First-principles data

Cs₂KRhCl₆ [Fm-3m, no. 225] by r2SCAN -> mean electron mass 0.97 m_e